Simulation summary

Crystal & Symmetry & System & Theory & Remark & Result & observed \\
\hline
V4N5 & P6_3/mmc & - & PBEsol & - & formation energy -1.14 eV atom⁻¹ & - \\
Si7C9 & P3m1 & - & r2SCAN+rVV10 & - & bulk modulus 241 GPa & - \\
BaC6F & P6_3/mmc & - & r2SCAN, from the optical spectrum & - & intraband plasma frequency 4.67 eV & - \\
VFeSi4 & P6222 & - & r2SCAN & - & G 111 GPa; E-modulus 275 GPa & - \\
Nb4MgSe8 & F-43m & - & HSE06 & - & calculated VBM–CBM gap 0.74 eV & - \\
Lu2ZrN3 & P-3m1 & (10-12) surface & r2SCAN & - & γ_surf 1.44 J/m² & - \\
BeZn2Te3 & Cc & - & HSE06 & - & average volume per atom 26.6 Å^3/atom & - \\
FeMn2B4 (101) & Immm & - & r2SCAN & - & work function φ 4.82 eV & - \\
BeHfGe (11-22) & P-6m2 & - & PBEsol & - & work function φ 4.36 eV & - \\
InAgSiTe4 & I-4 & - & HSE06 & - & calculated VBM–CBM gap 1.87 eV & - \\
AlHg2CsTe4 & P3_121 & - & HSE06 & - & calculated minimum vertical gap between the valence and conduction bands 1.93 eV & - \\
burnt lime (CaO) & Cmmm & (201) face & r2SCAN & - & γ_surf 0.57 J/m² & CaO (Fm-3m): mean surface energy = 1.31 J/m² (heat of solution) \\
SnFe2Ta2Te (102) & P-4m2 & without spin polarization & r2SCAN+rVV10 & may be polar & γ_surf 2.51 J/m² & - \\
TlSbO2 & P2/c & - & r2SCAN with the gap of HSE06, with independent particles & - & extinction coefficient κ of the film at a wavelength of 248 nm 1.58; film n at 248 nm 2.59 & - \\
InNi3GeSi & P-6m2 & spin-orbit: if heavy & r2SCAN & - & phonon-limited resistivity along the most conductive direction at 300 K 7.82 uOhm cm; resistivity anisotropy ρ_max/ρ_min 3.42; Ziman resistivity ρe-ph at T = 77 K (r²SCAN plus SOC correction, if any) 2.48 uOhm cm; relative increase in electron-phonon resistivity with temperature at 300 K in r²SCAN (spin-orbit correction included, if any) 0.361 % per K; electron transport relaxation time τtr at 300 K (Drude model, r2SCAN, incl. any SOC correction) 14.6 fs; plasma frequency (r2SCAN, with any SOC correction) 4.76 eV & - \\
wurtzite GaAs & P63mc & temperature: 300 & Boltzmann equation in r2SCAN & - & average κL (r2SCAN, 300 K) 37.9 W/(m·K); r2SCAN BTE phonon thermal conductivity κph in the direction of poorest heat conduction at 300 K 36.59 W/(m·K); anisotropy factor κ_lat(max)/κ_lat(min) at T = 300 K from the BTE with the r2SCAN meta-GGA 1.05; ⟨Γ/ω⟩ (phonon BTE, r2SCAN, 300 K) 0.48 %; fraction of the phonon thermal conductivity carried by interband tunneling at 300 K (r2SCAN BTE) 0.09 % & GaAs (F-43m): thermal conductivity = 0.46 W/(cm K) (300 K) \\